DFT results

We ran r2SCAN on Na15Mg4Al7Sn4O30 (C2) and found that its ΔHf is -2.4 eV per atom.

When WC-type MoN (P-6m2) is calculated with PBEsol, the ΔHf is -0.5 eV per atom. When MoN (phase not stated) is measured, the formation enthalpy is -70 kJ/mol.